Calculated properties

Crystal	Case	Theory	Remark	Shortest bond from adsorbate N to surface Ti [Å]	Shortest bond from adsorbate H to surface Ti [Å]	Shortest bond from adsorbate Si to surface C [Å]	Largest change in Si-H bond length on adsorption [Å]	Largest change in Si-N bond length on adsorption [Å]	Largest change in C-N bond length on adsorption [Å]
H3SiNMe2 on the clean TiC(100) surface	molecularly adsorbed at 0.82 per nm²	r²SCAN+rVV10	at best metastable, as a reacted form is lower in r2SCAN+rVV10	2.44	1.96	1.85	0.164	0.083	0.021